Computed values

According to CCSD(T)//ωB97X-D3(BJ), the gas-phase ion-pair formation e⁻ + MgCp(NCO) → Mg(NCO)⁺ + Cp⁻ + e⁻ (remark: not checked against measurements) has a 0 K thermochemical limit for the reaction of 9.64 eV.
According to DFT (r2SCAN), an O atom (bonded to 2 In and 2 Ga; 2.54 Å from the defect) at an O vacancy holding one H (charge -1; as H on metal; the missing O was bonded to 2 In and 2 Ga; nearest metals In at 1.6 Å, In at 2.0 Å, Ga at 2.2 Å, Ga at 3.0 Å and Ga at 3.3 Å) in non-crystalline In-Ga oxide of metal composition In:Ga = 2:1 (remark: not checked against measurements; a learned potential made the glass; it may ionize in a larger cell; metals trap two of the electrons, and in HSE06 such forms are almost never as stable as charge +1; includes a lasting rearrangement of the glass; without the cell's charged background, about 0.2 eV higher per unit of positive charge; with the core hole its sign may differ) has an initial-state chemical shift of the O 1s binding energy from its mean in the defect-free film of 0.36 eV and an O 1s binding energy shift without final-state effects, relative to the same atom in the absence of the defect of -0.04 eV.
According to RPBE//r²SCAN+rVV10, the reaction NH3(g) → NH2* + H* (dissociative adsorption; NH2 goes to the Sc atom and H to the N atom) at two bonded surface atoms (bare Sc and bare N) on clean GaN(10-10) (1.32 nm² cell) (remark: r2SCAN+rVV10 missed its lab check on barriers) has an Ea from the adsorbed state of 0.74 eV, an apparent activation energy (TS relative to the separated reactants) of -0.36 eV and a reverse activation barrier Ea(rev) of 0.97 eV.
At the PBEsol on r²SCAN geometries level, the recoil ejection of HfF2 from the surface of (-111) facet of monoclinic HfO2, bare before replacement of O by 2 F at 10.7 nm⁻² (COM kick to HfF2 along the outward normal, 4 Hf-F bonds to slab, group's Hf at depth 1.63 Å from topmost atom, A_cell = 1.31 nm², T = 0 K) (remark: not checked against measurements) shows an energy to remove a neutral HfF2 fragment to infinity without any relaxation of 14.88 eV.
At the binary-encounter-Bethe (BEB) theory on G0W0 levels//ωB97X-D3(BJ) level, gaseous SiPh(OMe) (name: methoxo(phenyl)silicon) (remark: not checked against measurements) shows an electron energy at which the ionization cross section peaks of 70 eV.
At the PBEsol on HSE06 geometries level, Y substituting for Hf adjacent to N substituting for O in Hf1 O4 Zr1 in Pc, #7 (polar orthorhombic phase, Hf and Zr in alternate (001) planes, charge +3, spin 1/2, on the O site with 2 Hf and 1 Zr at a mean 2.11 Å, about C1 symmetry, nucleus: O with 2 Zr at 2.13 to 2.25 Å and 2 Hf at 2.13 to 2.34 Å, 2.53 Å from the atom with the most spin) shows an isotropic ¹⁷O hyperfine constant A_iso of -2.55 MHz, a ¹⁷O anisotropic HFCC A_aniso (A∥ = A_iso + 2A_aniso) of -3.47 MHz, a ¹⁷O nuclear quadrupole coupling e²Qq/h of -1.29 MHz and a Voronoi spin population of the atom of 0.021 electrons.
At the rev-vdW-DF2 level, In_5 cluster on uncovered β-Si3N4(0001) (lowest total energy among the structures sampled, no cluster-surface reaction) (remark: the same calculation in r2SCAN+rVV10 missed its lab check; a cluster fell apart in this method; the heaped form may be barely stable, or a saddle; the surface is metastable, as it has a lower form) shows a binding energy per atom relative to isolated adatoms (positive = bound) of 0.24 eV, a detachment energy of one atom to an isolated adatom of 0.50 eV, an Eb = (E_slab + n E_atom − E_cluster/slab)/n of 3.13 eV and an E_3 + E_2 − EN (adsorbed clusters, N the total number of atoms) of 0.57 eV.
At the LDA on r²SCAN+rVV10 geometries level, a freestanding (001)-oriented antipolar Pbca HfO2 thin film with a thickness of 6 cation layers (hkl with respect to a = 10.0 Å, b = 5.2 Å, c = 5.0 Å, bare surfaces, 1 Al on Hf sites and 1 interstitial H per 52 Å² supercell, dopants in cation layer 2 from the surface) (remark: the same calculation in r2SCAN+rVV10 missed its lab check; includes a lasting rearrangement of the host; includes a move of the H to the surface) shows a solute segregation energy E_segr from the film's mid-thickness (negative for favourable segregation) of -1.699 eV per Al.
According to B3LYP-D4/C-PCM, the third intermediate in the aqueous cleavage of the Si-N bond of Si(SiH3)2(NH2)-NHSiH3 (a cluster model of silicon-rich nitride) by water (helped by H3PO4) (3 further explicit waters, etchant at 1 mol/L, associative path; at this point: adduct) has a silicon–nitrogen separation along the bond to the leaving group of 2.044 angstrom.
According to DFT (r2SCAN), a missing Ga atom adjacent to a Zn-on-Ga antisite defect in Ga1 In1 O4 Zn1 in P2/m, #10 (no cation disorder, net spin moment 3 μB in charge state +1 and 2 μB in charge state 0, charge state +1 being a metastable configuration) (remark: the same atoms are lower as another defect; one charge would lose its carrier to a band; such values missed their lab check) has a lattice relaxation energy in charge state 0, starting from the relaxed structure of charge state +1 of 0.39 eV.
At the LAK ΔSCF on r²SCAN geometries level, an O atom (neighbours Ga at 1.78 Å (which has 4 O), In at 2.05 Å (5 O), In at 2.18 Å (6 O)) in amorphous multicomponent oxide with In, Ga and Zn cations in a mole ratio of 2:3:1 (non-defective cell, melt-quench realization 5) (remark: not checked against measurements; a learned potential made the glass) shows an O 1s core-level binding energy shift relative to the O average in the defect-free film of -0.16 eV.
At the PBEsol ΔSCF on r²SCAN+rVV10 geometries level, a surface As atom (bonded to 3 In, and to Hf of the adsorbate; 0.2 Å below the adsorbate-free surface's top heavy atom) beside the adsorbed product of the step Hf(NMe2)4 → Hf(NMe2)3* + NMe2* on bare InAs (110) substrate (coverage = 0.64/nm2) (remark: its lab check passed, but had no case like this; the product may have lower forms) shows an As 3d5/2 core-level shift with respect to the substrate line of -0.04 eV.
At the RPBE//rev-vdW-DF2 level, the step in which adsorbed NH3 and adsorbed Br react to give adsorbed NH2 and adsorbed HBr on Hf/N-terminated HfN(100) (remark: freeing the products takes more than this barrier; only an estimate, as no saddle converged; a reactant or product has no intact minimum) shows an Ea relative to separately adsorbed reactants of 2.19 eV.
At the ωB97M-V/SMD//B3LYP-D4 level, neutral hydrolysis of the Ge–N bond of GeF3-NH2 (a model cluster for the oxidized germanium nitride surface) in water (+3 explicit H2O, pure H2O, associative) (remark: this method missed its lab check; no saddle was found, so a constrained structure stands in for it) shows a TS1 electronic energy relative to the free reactants (Ge-O bond forms) of -15.4 kJ/mol.
According to PBEsol at r²SCAN's lattice, B substituting for Ga adjacent to an As-on-Ga antisite defect in As1 Ga1 (charge +1, Cs symmetry, local vibrational mode: the 2nd highest of 3) has a vibrational wavenumber in the harmonic approximation using a cell with 64 sites and a single k point of 492 cm⁻¹.
At the HISS level, Pd on Ti's site in rutile TiO2 in P42/mnm (net spin 1 μB at charge +1 and 0 μB at charge 0) (remark: the same atoms are lower as another defect; depends on the cell's size; from an extrapolated curve; such values missed their lab check) shows a lattice relaxation energy in charge state +1, starting from the relaxed structure of charge state 0 of 1.28 eV and a dimensionless Huang–Rhys coupling constant S for the defect relaxing in charge state +1 from its charge 0 geometry of 33.
At the HSE06 ΔSCF on r²SCAN+rVV10 geometries level, an O atom (in C5O5W; bonded to C; 3.6 Å above the adsorbate-free surface's top heavy atom; one of 4 alike) of the adsorbed product of the step W(CO)6 → W(CO)5* + CO on low-cristobalite SiO2 (101) facet terminated by single silanols at 4.9/nm² (coverage = 0.61/nm2) (remark: its lab check passed, but had no case like this; the product may have lower forms) shows an O 1s binding energy (referenced to the vacuum level of the adsorbate-free surface, calibrated to one measured line) of 538.80 eV and an O 1s core-level shift with respect to the substrate line of 0.85 eV.
At the r²SCAN+rVV10 level, the reaction C2H5* + H* → C2H6(g) (recombinative desorption) at two top atoms that face each other across a trough (Al-C2H5 and N-H) on (10-10) face of AlN, otherwise bare (cell area 1.23 nm²) (remark: the saddle covers only part of the step; charges from the smooth valence density) shows an AIM charge of the reacting Al atom in the transition structure of 2.39 e, an AIM charge of the reacting N atom in the transition structure of -2.20 e, an AIM charge of the reacting H atom in the transition structure of 0.35 e and an AIM charge of the reacting C atom in the transition structure of -0.46 e.
According to harmonic transition-state theory on RPBE//rev-vdW-DF2, the reaction Ir(C2H4)2(acac)* → Ir(C2H4)2* + acac* on Ir(111) precovered with 5.6 CO per nm² (1.61 nm² cell, acac: acetylacetonate) (remark: DFT didn't follow the whole path; may be too fast, as any rise to the separated fragments isn't counted) has a log10 of the reactive sticking probability at 300 °C, assuming no blocking by the layer of -32.9.
At the PBEsol on rescaled r²SCAN geometries level, a freestanding 0.76-nm-thick (111)-oriented thin film of Co1 Si1 in P213, #198 (F-covered top face (3 atoms per nm², ordered), Co termination cut 0.71 Å above the next Si layer, opposite face unlike it, 12 atomic planes) (remark: functionals differ widely on its moments) shows a N(EF) per atom of the conductor of 0.723 states/(eV atom).
At the hybrid DFT (HSE06) level, Os substituting for Sn in rutile SnO2 (charge +3, spin 1/2, about D2h symmetry, nucleus: O with 3 Sn at 2.05 to 2.08 Å, 3.61 Å from the atom with the most spin, mean of 4 alike) shows an isotropic ¹⁷O hyperfine constant A_iso of -0.95 MHz, a ¹⁷O anisotropic HFCC A_aniso (A∥ = A_iso + 2A_aniso) of -0.83 MHz, a ¹⁷O nuclear quadrupole coupling e²Qq/h of 6.70 MHz, a quadrupole asymmetry parameter of 0.04, a Voronoi spin population of the atom of 0.003 electrons and an atomic p spin population ρp (PAW sphere) of 0.003 electrons.
According to ωB97M-V/SMD//B3LYP-D4, the aqueous cleavage of the Ge-O bond of Ge(OH)3-OGe(OH)3 (a cluster model of GeO2) by HF2⁻ (no further explicit waters, etchant at 1 mol/L, associative path) (remark: this method missed its lab check; the vibrations don't confirm a saddle; with so few waters the barrier may be far off) has a free energy of activation ΔG_act (25 °C, max. rise from reactants or any prior minimum) of 32.9 kJ/mol and a log10 of the reaction rate per bond in 1/s from the Eyring equation at 25 °C with 1 M etchant of 7.0.
According to binary-encounter-Bethe (BEB) theory on G0W0 levels//ωB97X-D3(BJ), gaseous LaPhCl2 (name: dichloro(phenyl)lanthanum) (remark: not checked against measurements) has a maximum total ionisation cross section by electron impact of 26.8 Å² and an electron energy at which the ionization cross section peaks of 68 eV.
At the HSE06 on r²SCAN geometries level, an In atom (bonded to 5 O; to 6 O without the defect; 2.07 Å from the defect) at an O vacancy (charge 0; the missing O was bonded to 4 In; nearest metals In at 1.7 Å, In at 2.1 Å, In at 2.1 Å, In at 2.3 Å and Ga at 3.3 Å) in amorphous multicomponent oxide with In, Ga and Zn cations in a mole ratio of 3:2:1 (remark: such values missed their lab check, which had only other elements; a learned potential made the glass) shows a ¹¹⁵In quadrupole coupling C_Q (eQV_zz/h) of 247 MHz.